Nb2MoReSe8 in Pmm2, no. 25 by rVV10 => density of states within about 0.4 eV of the Fermi energy 0.534 states/eV per atom
YNb2Al4 in I4/mmm, no. 139, point defect Al_Nb^{×}, 28 atoms per supercell by HISS (remark: doubtful: the average over energy may be far from the value at the Fermi level itself, and can even change the other way) => density of states within about 0.4 eV of the Fermi energy 0.402 states/eV per atom
TaMo2 in I4/mmm, no. 139 by HSE12s => density of states within about 0.4 eV of the Fermi energy 0.378 states/eV per atom
Co3Si in P63/mmc, As substituting for Si, 1 in 6 by r²SCAN-L => density of states within about 0.4 eV of the Fermi energy 1.250 states/eV per atom
Ta2WV3C6 in P-1 by DFT (PBEsol) => density of states within about 0.4 eV of the Fermi energy 0.463 states/eV per atom
Ta4Mo2RuCo in R-3m, no. 166 by DFT (PBEsol) => density of states within about 0.4 eV of the Fermi energy 0.516 states/eV per atom, spin polarisation of the electronic states near the Fermi level 26.00 %, largest atomic spin magnetic moment 1.051 Bohr magnetons
MoAs2 in C2/m, Ca substituting for Mo, 16.7% Ca by DFT (PBEsol) => density of states within about 0.4 eV of the Fermi energy 0.358 states/eV per atom
Sn4S3Se3Te2 in Pm, no. 6, point defect Vac_Sn^{×} (next to 2 S and 4 Se), 24 atoms per supercell by HISS => density of states within about 0.4 eV of the Fermi energy 0.034 states/eV per atom
Sr2Pd5Au5 in Pmmm, no. 47, point defect Na_Sr (next to 6 Au and 12 Pd), substituted fraction x = 1/4 by r2SCAN meta-GGA => density of states within about 0.4 eV of the Fermi energy 0.467 states/eV per atom
Mg3Au2In in Pmc2_1, no. 26 by DFT (PBEsol) => density of states within about 0.4 eV of the Fermi energy 0.293 states/eV per atom
In4Ga2As3Sb3 in Pm, no. 6, point defect Vac_As^{×} (site 3 of 3), 24 atoms per supercell by DFT-LDA => density of states within about 0.4 eV of the Fermi energy 0.183 states/eV per atom
NbW3CN3 in P-6m2, no. 187 by r2SCAN meta-GGA => density of states within about 0.4 eV of the Fermi energy 0.339 states/eV per atom
Ti3TaIn2C2 in P3m1, no. 156, point defect Nb_Ta, substituted fraction x = 1/4 by vdW-DF2 => density of states within about 0.4 eV of the Fermi energy 0.402 states/eV per atom
LaNi4Zn2 in I4/mmm, no. 139, point defect Ni_Zn^{×}, 28 atoms per supercell by HSE06 hybrid DFT => density of states within about 0.4 eV of the Fermi energy 0.421 states/eV per atom
Ca2ScAg3 in P4/mmm, no. 123, point defect Vac_Ca^{×}, 24 atoms per supercell by HSE06 hybrid DFT => density of states within about 0.4 eV of the Fermi energy 0.570 states/eV per atom
CaRuCoSi2 in I-4m2, neutral Co interstitial, 25-atom cell by r2SCAN meta-GGA => density of states within about 0.4 eV of the Fermi energy 0.499 states/eV per atom
Ba2GaSn6 in Fm-3m, no. 225, point defect Al_Ga, substituted fraction x = 1/4 by DFT (PBEsol) => density of states within about 0.4 eV of the Fermi energy 0.546 states/eV per atom
Co4LiZnGe2 in P4/mmm by DFT (PBEsol) => density of states within about 0.4 eV of the Fermi energy 0.533 states/eV per atom, ΔH_mix relative to Co2ZnGe (P4/mmm) and Co2LiGe (P4/mmm) -47.37 meV per atom
Y7ScSi8 in C2/m, no. 12, dopants on mutually distant sites by HSE12s => density of states within about 0.4 eV of the Fermi energy 0.432 states/eV per atom
Nb3Br8, Hf substituting for Nb in a sheet, 1 in 9 by DFT (PBEsol) (remark: doubtful: the average over energy may be far from the value at the Fermi level itself, and can even change the other way) => density of states within about 0.4 eV of the Fermi energy 0.241 states/eV per atom
NiCu in R-3m, no. 166, point defect Co_Ni (next to 3 Cu and 9 Ni), doped with 25% cobalt by MS-PBEl => density of states within about 0.4 eV of the Fermi energy 0.751 states/eV per atom, spin polarisation of the electronic states near the Fermi level -42.59 %, net spin magnetisation per cell 3.028 Bohr magnetons, largest atomic spin magnetic moment 1.866 Bohr magnetons
MoWVSnS8 in Cm, no. 8 by rVV10 => density of states within about 0.4 eV of the Fermi energy 0.273 states/eV per atom, spin polarisation of the electronic states near the Fermi level 25.06 %, largest atomic spin magnetic moment 1.024 Bohr magnetons, ΔH_mix relative to W2VSnS8 (Imm2) and Mo2VSnS8 (Imm2) -1.539 meV per atom
HfZrO in P2_1/c, no. 14, point defect Ti_Zr, substituted fraction x = 1/8 by r2SCAN meta-GGA => density of states within about 0.4 eV of the Fermi energy 0.365 states/eV per atom
WMoIrAg in Pmm2, neutral Ag vacancy (next to 4 Ag, 2 Mo and 6 W), 32-atom cell by HISS => density of states within about 0.4 eV of the Fermi energy 0.583 states/eV per atom
Bi2O2Te (bismuth oxytelluride) in I4/mmm, no. 139, point defect Fe_Bi, substituted fraction x = 1/10 by DFT (PBEsol) => density of states within about 0.4 eV of the Fermi energy 0.202 states/eV per atom, spin polarisation of the electronic states near the Fermi level -40.51 %, net spin magnetisation per cell 4.553 Bohr magnetons, largest atomic spin magnetic moment 3.512 Bohr magnetons
SrMgIrGe2 in I-4m2, neutral Ge-on-Ir antisite, 25-atom cell by HSE06 hybrid DFT => density of states within about 0.4 eV of the Fermi energy 0.344 states/eV per atom
ZrSi2 in C2/c, Co substituting for Si (next to 2 Si and 6 Zr), 1 in 20 by r²SCAN+rVV10 => density of states within about 0.4 eV of the Fermi energy 0.254 states/eV per atom, spin polarisation of the electronic states near the Fermi level -11.42 %, net spin magnetisation per cell 1.782 Bohr magnetons, largest atomic spin magnetic moment 1.640 Bohr magnetons
Mg3Y2Cu in R-3m, neutral Cu vacancy, 24-atom cell by HSE06 hybrid DFT => density of states within about 0.4 eV of the Fermi energy 0.693 states/eV per atom
Au5Ag in P4/mmm, Mg substituting for Ag, 1 in 4 by r²SCAN+rVV10 => density of states within about 0.4 eV of the Fermi energy 0.277 states/eV per atom
Y3NiGa3Si2 in P31m, no. 157, point defect Vac_Y^{×}, 27 atoms per supercell by DFT-LDA => density of states within about 0.4 eV of the Fermi energy 0.413 states/eV per atom
Ta3W3Mo2 in Amm2, no. 38, point defect Hf_Ta (next to 2 Mo, 2 Ta and 4 W), substituted fraction x = 1/12 by r²SCAN+SOC => density of states within about 0.4 eV of the Fermi energy 0.625 states/eV per atom
Rh2Si in Pnma, no. 62, point defect Al_Si, substituted fraction x = 1/8 by r2SCAN meta-GGA => density of states within about 0.4 eV of the Fermi energy 0.632 states/eV per atom